DFT results

Within HSE03, a V_Ca (q = 0) center in CaPt₃B [Pm] (calculated in a cell of 30 atoms) is found to have a DOS within ~0.4 eV of EF of 0.307 states/eV per atom.
Within r2SCAN+D3(BJ)+SOC, a P_S center (next to 2 Mo and 1 V) in V₂TiMoS₈ [Pmm2] (with 12.5% phosphorus) is found to have a DOS within ~0.4 eV of EF of 0.322 states/eV per atom, a total magnetic moment per cell of 1.86 Bohr magnetons, a maximum atom-resolved spin moment of 1.449 Bohr magnetons and a largest magnitude of the atomic orbital moment μL of 0.012 Bohr magnetons.
Within MS-PBEl, a Te_P center in BaAlP₂O₈ [P-3m1] (with 25% tellurium) is found to have a DOS within ~0.4 eV of EF of 0.383 states/eV per atom.
Within PBEsol, Li₅Tl₂ [R-3m] is found to have a DOS within ~0.4 eV of EF of 0.348 states/eV per atom.
A Mg_In center in BaInBi₄ [F-43m] (1/4 substitution) was studied in PBEsol (remark: doubtful), where its DOS within ~0.4 eV of EF equals 0.583 states/eV per atom.
Within r2SCAN+SOC, PtCu₆Zn [P-6m2] is found to have a DOS within ~0.4 eV of EF of 0.336 states/eV per atom.
Within BLYP, a Mg_Sn (q = 0) center in Mg₃Zn₂Sn [P4/mmm] (calculated in a cell of 54 atoms) is found to have a DOS within ~0.4 eV of EF of 0.363 states/eV per atom.
A Pb_Ti center (site 2 of 2) in HfZrTi₂N₄ [P4mm] (1/8 substitution) was studied in r2SCAN+SOC, where its DOS within ~0.4 eV of EF equals 0.345 states/eV per atom.
Within HSEsol, a V_Zn (q = 0) center in Zr₃PdZn₂ [P4/mmm] (calculated in a cell of 24 atoms) is found to have a DOS within ~0.4 eV of EF of 0.664 states/eV per atom.
Within HSE06, La₂Co₃CuAs₄ [P-4m2] is found to have a DOS within ~0.4 eV of EF of 0.247 states/eV per atom, a spin polarisation in the vicinity of the Fermi level of 2.72 % and a maximum atom-resolved spin moment of 1.977 Bohr magnetons.
CaMgGa2 [P4/mmm] was studied in PBEsol, where its DOS within ~0.4 eV of EF equals 0.333 states/eV per atom.
A Heᵢ (q = 0) center in Cr₂Ru [Fd-3m] (calculated in a cell of 24 atoms) was studied in r2SCAN+SOC, where its DOS within ~0.4 eV of EF equals 0.749 states/eV per atom.